First-principles data

When O at an interstitial site in amorphous In-Zn oxide (In:Zn = 1:1 at. ratio) (at a site where it rests at charge 0 as a peroxide ion, with O bonded to In at 2.19 Å, In at 2.23 Å, In at 2.30 Å, and O bonded to Zn at 1.99 Å, In at 2.27 Å, Fermi level at the conduction band minimum, against ½O2) is calculated with HSE06 (relaxed in HSE06) (remark: a learned potential made the glass; not checked against measurements, and a related check on crystals missed; one site in one model; includes a lasting rearrangement of the glass), the formation energy (charge -2) is -0.58 eV. We ran r2SCAN+rVV10//rev-vdW-DF2 on atomic H adsorbed on Ru(10-15) precovered with 0.6 cymene per nm² (1.69 nm² cell, cymene: p-cymene) (remark: the same calculation in rev-vdW-DF2 missed its lab check on clean surfaces; the search may have missed a lower arrangement of the layer) and found that its formation energy (against H2(g)) is -0.84 eV. We ran rev-vdW-DF2 on Mo(NH3)(PF3)3 adsorbed on the Mo/N-terminated (001) surface of β-Mo2N (remark: this method missed its lab check; some starts fell apart, so it may be short-lived) and found that its formation energy (against Mo(s), HF(g), PH3(g), NH3(g) and H2(g)) is -8.02 eV. We ran optB88-vdW//rev-vdW-DF2 on CH2CCH_ads on iridium (100) (remark: the same calculation in rev-vdW-DF2 missed its lab check) and found that its formation energy (against CH4(g) and H2(g)) is 1.72 eV. We ran HISS on interstitial H near the interface of Si3N4 on the polar faces of GaN (4.7 Å into the amorphous Si3N4 from interface 2, the N face, (000-1), of GaN against Si3N4, bonded to 1 N at charge +1, bonded to 1 Si at charge -1, Fermi level at the VBM of GaN, against H2 molecules) (remark: one site in one model; not checked against measurements) and found that its formation energy (charge +1) is -3.47 eV and its formation energy (charge -1) is 3.60 eV. We ran DFT-HSE06 on interstitial O near the interface of amorphous Al2O3 on amorphous SiO2 (5.5 Å into the amorphous SiO2 from interface 1, bonded to 2 Si at charge +1, bonded to 2 Si at charge -2, Fermi level at the VBM of amorphous Al2O3, against O2 molecules) (remark: one site in one model; includes a wider rearrangement of the stack; the defect moves or rebonds away from this site; not converged with the cell's size; its depth differs with its charge; not checked against measurements) and found that its formation energy (charge -2) is 4.13 eV. We ran RPBE//rev-vdW-DF2 on HCOO adsorbed on Mo(321) with an I precoverage of 5.4 nm⁻² (1.11 nm² cell) (remark: the same calculation in rev-vdW-DF2 missed its lab check on clean surfaces; the layer rearranges into a higher form than its reference, and a lower one may exist) and found that its formation energy (against H2O(g), CH4(g) and H2(g)) is 1.96 eV and its change in adsorption energy from the clean surface (positive if weaker) is 1.68 eV. We ran r2SCAN+rVV10//rev-vdW-DF2 on CHCHCCHCHCHCC_ads on rhodium (100) (remark: the same calculation in rev-vdW-DF2 missed its lab check) and found that its formation energy (against CH4(g) and H2(g)) is 7.45 eV. When CH2CH adsorbed on the Al/Rh-terminated (110) surface of RhAl precovered with Al at 15.8 nm⁻² (1.01 nm² cell) is calculated with optB88-vdW//rev-vdW-DF2 (remark: the same calculation in rev-vdW-DF2 missed its lab check on clean surfaces; the surface itself rearranges), the formation energy (against CH4(g) and H2(g)) is 2.03 eV and the change in adsorption energy from the clean surface (positive if weaker) is -0.06 eV. We ran DFT-r2SCAN on an O monovacancy close to the am-SiO2/beta-Ga2O3(-201) heterointerface (3.0 Å into the β-Ga2O3 from interface 2, at a site bonded to 4 Ga, Fermi level at the VBM of β-Ga2O3, against O2 molecules) (remark: one site in one model; includes a wider rearrangement of the stack; not converged with the cell's size; not checked against measurements) and found that its formation energy (charge +2) is 0.19 eV. When B_i near the SiO2/Si3N4 interface (1.1 Å into the amorphous Si3N4 from interface 2, bonded to 1 N + 2 O at charge +3, bonded to 1 N + 1 O + 1 Si at charge -1, Fermi level at the VBM of amorphous Si3N4, against α-rhombohedral B) is calculated with HISS (remark: one site in one model; includes a wider rearrangement of the stack; not checked against measurements), the formation energy (charge 0) is 3.21 eV. When a Mo vacancy near the interface of amorphous HfO2 on monolayer MoS2 (3.1 Å into the monolayer MoS2 from interface 2, at a site bonded to 6 S, Fermi level at the VBM of monolayer MoS2, against bcc Mo) is calculated with HSE06+D3(BJ) (remark: one site in one model; not converged with the cell's size; a broken-symmetry spin state; a hybrid's energy for a metal is a doubtful reference; not checked against measurements), the formation energy (charge +4) is 4.92 eV, the formation energy (charge +3) is 5.28 eV and the formation energy (charge +2) is 5.90 eV.